Relaxed structures from a DFT study of InMe3 adsorbed on bare 4H-SiC(11-20)

They can include metastable forms and reference structures, such as a clean host or a free molecule. Learned potentials proposed many of the starting structures, and made any amorphous part.

A slab (C59H9InSi56), relaxed in r2SCAN+rVV10 with the first 48 atoms held:
125
Lattice="10.6518 0 0 0 10.0683 0 0 0 30" pbc="T T F"
C 5.322 3.176 5
C 10.648 3.176 5
C 0.009 8.21 5
C 5.334 8.21 5
C 3.58 0.685 5.093
C 8.906 0.686 5.093
C 1.751 5.72 5.093
C 7.077 5.72 5.093
Si 0.177 4.915 5.233
Si 5.503 4.915 5.233
Si 5.154 9.95 5.233
Si 10.48 9.95 5.233
Si 3.742 2.418 5.278
Si 9.068 2.418 5.278
Si 1.589 7.452 5.278
Si 6.915 7.453 5.278
Si 2.654 0.008 6.533
Si 7.98 0.009 6.532
C 0.896 0.635 6.545
C 6.222 0.635 6.545
Si 0.884 2.519 6.497
Si 6.21 2.519 6.497
Si 2.677 5.043 6.533
Si 8.003 5.043 6.533
C 4.435 5.669 6.545
C 9.761 5.669 6.545
Si 4.447 7.553 6.497
Si 9.773 7.553 6.497
C 2.646 3.164 6.559
C 7.971 3.164 6.558
C 2.685 8.198 6.559
C 8.011 8.198 6.559
C 3.536 0.614 8.109
C 8.862 0.615 8.109
Si 3.553 2.506 8.117
Si 8.879 2.507 8.117
C 0.009 3.133 8.095
C 5.335 3.133 8.095
Si 0.018 5.021 8.114
Si 5.344 5.021 8.114
C 1.795 5.648 8.109
C 7.121 5.649 8.109
Si 1.778 7.54 8.117
Si 7.104 7.542 8.118
C 5.322 8.167 8.096
C 10.648 8.167 8.095
Si 5.313 10.055 8.114
Si 10.639 10.055 8.114
C 0.888 0.619 9.633
C 6.215 0.618 9.642
Si 0.882 2.52 9.64
Si 6.212 2.513 9.643
C 2.66 3.143 9.642
C 7.986 3.145 9.646
Si 2.667 5.029 9.646
C 4.446 5.648 9.644
Si 4.453 7.541 9.641
Si 9.764 7.538 9.643
C 2.671 8.176 9.639
Si 2.666 10.063 9.639
Si 7.986 10.06 9.647
Si 7.995 5.035 9.655
C 9.774 5.65 9.653
C 7.993 8.174 9.661
Si 10.629 10.057 11.142
C 3.551 0.617 11.165
C 8.858 0.612 11.192
Si 3.564 2.51 11.164
Si 8.875 2.513 11.175
C 0.002 3.142 11.18
C 5.344 3.13 11.194
Si 0.005 5.03 11.213
Si 5.35 5.021 11.179
C 1.787 5.646 11.179
C 7.126 5.645 11.197
Si 1.776 7.53 11.157
Si 7.107 7.535 11.214
C 5.329 8.166 11.181
C 10.648 8.17 11.207
Si 5.325 10.05 11.171
Si 2.669 0.012 12.722
C 0.92 0.648 12.663
C 2.647 3.164 12.715
C 7.977 3.156 12.745
C 4.432 5.663 12.733
Si 9.733 7.518 12.745
C 2.683 8.204 12.679
C 6.221 0.624 12.757
Si 0.884 2.539 12.754
Si 6.211 2.509 12.8
Si 2.674 5.042 12.751
Si 7.99 5.052 12.806
C 9.774 5.654 12.79
Si 4.451 7.547 12.759
C 7.995 8.177 12.792
Si 7.976 10.047 12.768
Si 10.533 0.009 13.98
Si 3.733 2.411 13.996
Si 9.098 2.42 14.007
Si 5.515 4.916 14.044
Si 1.714 7.433 14.01
Si 5.112 9.917 14.036
C 3.545 0.676 14.193
C 8.92 0.67 14.231
C 1.734 5.714 14.171
C 5.283 8.188 14.241
C 0.038 3.128 14.266
C 5.308 3.166 14.283
Si 0.076 4.944 14.325
C 7.072 5.693 14.251
Si 6.969 7.505 14.285
C 0.098 8.288 14.299
H 9 5.943 15.894
C 9.948 5.399 16.003
C 7.491 8.154 16.026
H 7.95 9.156 16.042
In 10.063 8.072 16.275
H 9.651 4.482 16.52
H 6.517 8.314 16.504
H 0.052 5.842 16.671
H 7.938 7.423 16.718
C 10.243 8.408 18.362
H 9.788 9.367 18.603
H 0.64 8.415 18.65
H 9.719 7.61 18.885

A slab (C59H9InSi56), relaxed in r2SCAN+rVV10 with the first 48 atoms held:
125
Lattice="10.6518 0 0 0 10.0683 0 0 0 30" pbc="T T F"
C 5.322 3.176 5
C 10.648 3.176 5
C 0.009 8.21 5
C 5.334 8.21 5
C 3.58 0.685 5.093
C 8.906 0.686 5.093
C 1.751 5.72 5.093
C 7.077 5.72 5.093
Si 0.177 4.915 5.233
Si 5.503 4.915 5.233
Si 5.154 9.95 5.233
Si 10.48 9.95 5.233
Si 3.742 2.418 5.278
Si 9.068 2.418 5.278
Si 1.589 7.452 5.278
Si 6.915 7.453 5.278
Si 2.654 0.008 6.533
Si 7.98 0.009 6.532
C 0.896 0.635 6.545
C 6.222 0.635 6.545
Si 0.884 2.519 6.497
Si 6.21 2.519 6.497
Si 2.677 5.043 6.533
Si 8.003 5.043 6.533
C 4.435 5.669 6.545
C 9.761 5.669 6.545
Si 4.447 7.553 6.497
Si 9.773 7.553 6.497
C 2.646 3.164 6.559
C 7.971 3.164 6.558
C 2.685 8.198 6.559
C 8.011 8.198 6.559
C 3.536 0.614 8.109
C 8.862 0.615 8.109
Si 3.553 2.506 8.117
Si 8.879 2.507 8.117
C 0.009 3.133 8.095
C 5.335 3.133 8.095
Si 0.018 5.021 8.114
Si 5.344 5.021 8.114
C 1.795 5.648 8.109
C 7.121 5.649 8.109
Si 1.778 7.54 8.117
Si 7.104 7.542 8.118
C 5.322 8.167 8.096
C 10.648 8.167 8.095
Si 5.313 10.055 8.114
Si 10.639 10.055 8.114
C 6.215 0.615 9.645
Si 0.883 2.506 9.642
Si 6.216 2.51 9.641
C 2.662 3.144 9.65
C 7.989 3.143 9.647
Si 2.662 5.032 9.649
Si 7.995 5.03 9.639
C 4.438 5.65 9.644
C 9.771 5.652 9.637
Si 4.445 7.546 9.646
Si 9.775 7.55 9.64
C 7.997 8.178 9.641
Si 2.658 10.063 9.645
Si 7.996 10.065 9.648
C 0.884 0.617 9.65
C 2.67 8.175 9.651
C 3.542 0.602 11.184
C 8.873 0.618 11.178
Si 3.569 2.491 11.164
Si 8.886 2.501 11.176
C 0.006 3.14 11.187
C 5.348 3.13 11.199
Si 5.335 5.02 11.17
Si 10.65 5.03 11.182
C 7.105 5.647 11.166
C 1.777 5.653 11.186
Si 1.765 7.546 11.179
Si 7.103 7.543 11.167
C 5.32 8.163 11.197
C 10.648 8.18 11.177
Si 0 10.065 11.212
Si 5.321 10.051 11.175
C 6.245 0.636 12.739
Si 0.884 2.499 12.741
C 2.648 3.16 12.719
C 8.016 3.166 12.746
Si 2.643 5.037 12.743
Si 7.999 5.05 12.726
C 4.408 5.663 12.745
C 9.732 5.691 12.682
C 8.012 8.211 12.712
Si 8.014 0.018 12.761
C 0.887 0.625 12.771
Si 6.252 2.517 12.789
Si 4.442 7.547 12.794
Si 9.774 7.567 12.759
C 2.676 8.169 12.763
Si 2.628 10.062 12.755
Si 3.799 2.41 13.966
Si 5.505 4.925 14.031
Si 6.926 7.465 13.987
Si 5.189 9.939 14.04
Si 9.069 2.387 14.081
Si 1.582 7.405 14.06
C 3.619 0.69 14.156
C 8.947 0.661 14.181
Si 10.543 5.111 14.237
C 7.067 5.733 14.161
C 0.015 8.164 14.23
C 0.031 3.242 14.259
C 5.356 3.186 14.284
C 1.719 5.611 14.256
C 5.339 8.205 14.295
Si 10.621 9.987 14.353
In 1.714 3.701 15.652
C 9.778 5.494 15.918
C 0.718 0.345 16.025
H 1.808 0.274 16.036
H 9.505 6.542 16.016
H 8.9 4.873 16.104
H 0.41 1.324 16.394
H 10.508 5.289 16.719
H 0.318 9.666 16.717
H 3.813 3.639 17.333
C 2.768 3.379 17.489
H 2.673 2.331 17.763
H 2.328 4.018 18.254

A slab (C59H9InSi56), relaxed in r2SCAN+rVV10 with the first 48 atoms held:
125
Lattice="10.6518 0 0 0 10.0683 0 0 0 30" pbc="T T F"
C 5.322 3.176 5
C 10.648 3.176 5
C 0.009 8.21 5
C 5.334 8.21 5
C 3.58 0.685 5.093
C 8.906 0.686 5.093
C 1.751 5.72 5.093
C 7.077 5.72 5.093
Si 0.177 4.915 5.233
Si 5.503 4.915 5.233
Si 5.154 9.95 5.233
Si 10.48 9.95 5.233
Si 3.742 2.418 5.278
Si 9.068 2.418 5.278
Si 1.589 7.452 5.278
Si 6.915 7.453 5.278
Si 2.654 0.008 6.533
Si 7.98 0.009 6.532
C 0.896 0.635 6.545
C 6.222 0.635 6.545
Si 0.884 2.519 6.497
Si 6.21 2.519 6.497
Si 2.677 5.043 6.533
Si 8.003 5.043 6.533
C 4.435 5.669 6.545
C 9.761 5.669 6.545
Si 4.447 7.553 6.497
Si 9.773 7.553 6.497
C 2.646 3.164 6.559
C 7.971 3.164 6.558
C 2.685 8.198 6.559
C 8.011 8.198 6.559
C 3.536 0.614 8.109
C 8.862 0.615 8.109
Si 3.553 2.506 8.117
Si 8.879 2.507 8.117
C 0.009 3.133 8.095
C 5.335 3.133 8.095
Si 0.018 5.021 8.114
Si 5.344 5.021 8.114
C 1.795 5.648 8.109
C 7.121 5.649 8.109
Si 1.778 7.54 8.117
Si 7.104 7.542 8.118
C 5.322 8.167 8.096
C 10.648 8.167 8.095
Si 5.313 10.055 8.114
Si 10.639 10.055 8.114
C 0.893 0.62 9.632
Si 0.886 2.515 9.638
Si 6.205 2.507 9.646
C 2.661 3.143 9.645
C 7.983 3.143 9.645
Si 2.671 5.03 9.646
C 4.447 5.651 9.649
C 9.768 5.652 9.643
Si 4.451 7.547 9.649
Si 9.764 7.545 9.635
C 2.672 8.177 9.647
C 7.991 8.174 9.645
Si 2.674 10.064 9.646
Si 7.981 10.062 9.643
C 6.209 0.614 9.652
Si 7.988 5.03 9.651
Si 10.64 10.059 11.141
C 3.55 0.613 11.175
C 8.868 0.615 11.18
Si 3.558 2.506 11.176
Si 8.875 2.508 11.17
C 0.004 3.138 11.183
C 5.336 3.127 11.195
Si 0.015 5.024 11.168
Si 5.343 5.017 11.186
C 1.792 5.648 11.184
C 7.118 5.64 11.19
Si 1.78 7.536 11.171
Si 7.101 7.531 11.185
C -0.001 8.171 11.185
C 5.327 8.175 11.2
Si 5.329 10.065 11.215
C 0.93 0.65 12.675
C 7.967 3.142 12.739
C 2.643 3.167 12.728
C 9.745 5.67 12.741
Si 9.738 7.554 12.734
C 2.67 8.195 12.739
C 7.981 8.178 12.71
Si 7.963 10.051 12.733
Si 2.695 0.016 12.754
C 6.214 0.601 12.78
Si 0.893 2.528 12.76
Si 6.198 2.487 12.799
Si 2.679 5.04 12.764
Si 7.973 5.039 12.793
C 4.433 5.675 12.758
Si 4.457 7.559 12.758
Si 3.713 2.397 14.033
Si 9.055 2.399 14.014
Si 0.152 4.893 14.035
Si 5.537 4.898 14.045
Si 1.569 7.449 14.011
Si 10.551 10.007 13.961
C 8.928 0.626 14.234
C 3.574 0.664 14.191
C 1.713 5.719 14.197
C 10.639 3.146 14.27
C 5.299 3.164 14.268
C 7.096 5.682 14.251
Si 7.085 7.505 14.258
C 5.314 8.187 14.314
C 10.63 8.257 14.296
Si 5.283 0.014 14.37
H 4.349 6.578 15.517
C 4.592 7.652 15.566
H 3.635 8.168 15.735
H 6.915 1.132 15.945
In 8.748 8.667 15.861
C 6 0.551 16.03
H 5.264 1.179 16.533
H 5.184 7.79 16.476
H 6.194 9.756 16.675
H 10.516 9.956 17.477
C 9.631 9.36 17.701
H 8.914 9.975 18.244
H 9.918 8.513 18.323

The free adsorbate (C3H9In), relaxed in r2SCAN+rVV10:
13
C3H9In
In -0.007 -0.003 -0.001
C -1.766 0.986 -0.794
H -2.569 0.934 -0.054
H -2.119 0.518 -1.712
H -1.563 2.04 -0.984
C 1.241 1.018 1.449
H 1.424 0.377 2.312
H 0.79 1.949 1.789
H 2.21 1.246 1
C 0.52 -2.005 -0.653
H 1.235 -2.473 0.022
H -0.367 -2.634 -0.727
H 0.971 -1.953 -1.647
